DFT results

Ca2Pd2In in C2/c, (100) surface
functional: DFT-r2SCAN
surface energy: 0.93 J/m2

(001)-oriented tetragonal TcZnSn4 surface in I4/mcm, tetragonal
functional: DFT-r2SCAN
surface energy: 0.96 J/m2

(211)-oriented G-phase Nb6Ni16Si7 surface, spin-paired calculation
functional: DFT-r2SCAN
surface energy: 2.70 J/m2

(130)-oriented orthorhombic Pr2Rh2Cu surface in Cmce, orthorhombic
functional: DFT-PBEsol
surface energy: 1.34 J/m2

BaAgSeF in P4/nmm, (101) surface
functional: r²SCAN+rVV10
surface energy: 0.72 J/m2

cubic perovskite SrNbO3 in Pm-3m, (221) surface
functional: DFT-r2SCAN
surface energy: 1.42 J/m2

(10-1)-oriented monoclinic NdSb3Te6 surface in P21/m, monoclinic
functional: r²SCAN+rVV10
surface energy: 0.24 J/m2

(10-1)-oriented monoclinic Na2Bi4O7 surface in C2/c, monoclinic
functional: r²SCAN+rVV10
surface energy: 0.43 J/m2

(11-20)-oriented trigonal GaSiO3 surface in P-31m, trigonal
functional: DFT-r2SCAN
surface energy: 0.58 J/m2

(21-31)-oriented rhombohedral W6Mo surface in R-3, rhombohedral
functional: DFT-r2SCAN
surface energy: 3.48 J/m2

(20-1)-oriented triclinic Ni7PtGe8 surface in P-1, triclinic, spin-paired calculation
functional: DFT-r2SCAN
surface energy: 1.41 J/m2

(010)-oriented orthorhombic HoB surface in Cmcm, orthorhombic
functional: r²SCAN+rVV10
surface energy: 0.96 J/m2

(001)-oriented monoclinic InSbTe4 surface in C2/m, monoclinic
functional: r²SCAN+rVV10
surface energy: 0.24 J/m2

La2ZnO4 in Cmce, (001) surface
functional: DFT-r2SCAN
surface energy: 0.99 J/m2

(100)-oriented orthorhombic Hf5ZnSnSb2 surface in Cmcm, orthorhombic
functional: DFT-r2SCAN
surface energy: 1.25 J/m2

V5AlC2 in Immm, (010) surface
functional: DFT-r2SCAN
surface energy: 2.69 J/m2

MnCoAl2 in I4/mmm, (101) surface
functional: DFT-r2SCAN
surface energy: 1.86 J/m2

(013)-oriented orthorhombic FeIr2 surface in Immm, orthorhombic
functional: DFT-r2SCAN
surface energy: 2.19 J/m2

(100)-oriented cubic CaGdAl4 surface in F-43m, cubic
functional: DFT-r2SCAN
surface energy: 1.21 J/m2

(20-21)-oriented trigonal CaMg2As2 surface in P-3m1, trigonal
functional: DFT-r2SCAN
surface energy: 0.80 J/m2

(001)-oriented monoclinic NaVO2(SeO4)·H2O surface in P21/c, monoclinic
functional: DFT-r2SCAN
surface energy: 0.24 J/m2

Pd8Ge in I4/mmm, (100) surface
functional: r²SCAN+rVV10
surface energy: 1.95 J/m2

(102)-oriented orthorhombic KNd(CO3)2 surface in Pmn21, orthorhombic
functional: r²SCAN+rVV10
surface energy: 0.63 J/m2

(01-12)-oriented rhombohedral V3N2 surface in R-3c, rhombohedral
functional: DFT-r2SCAN
surface energy: 2.30 J/m2

(100)-oriented scheelite-type lithium samarium molybdate surface in I-4, tetragonal
functional: DFT-r2SCAN
surface energy: 0.88 J/m2

(10-12)-oriented trigonal CaMgZnAs2 surface in P3m1, trigonal
functional: r²SCAN+rVV10
surface energy: 0.88 J/m2

(081)-oriented Cr4AlB6 MAB phase surface
functional: DFT-r2SCAN
surface energy: 2.27 J/m2

(113)-oriented monoclinic Ca3AgSn3 surface in C2/m, monoclinic
functional: DFT-r2SCAN
surface energy: 0.75 J/m2

(210)-oriented orthorhombic LiYbSb surface in Pnma, orthorhombic
functional: r²SCAN+rVV10
surface energy: 0.89 J/m2

(100)-oriented orthorhombic CaGe2O5 surface
functional: DFT-r2SCAN
surface energy: 1.18 J/m2

(100)-oriented monoclinic PbLa2Te4 surface in C2/m, monoclinic
functional: r²SCAN+rVV10
remark: may be polar
surface energy: 0.54 J/m2

(11-1)-oriented monoclinic Y2OS2 surface in P21/c, monoclinic
functional: DFT-r2SCAN
surface energy: 0.88 J/m2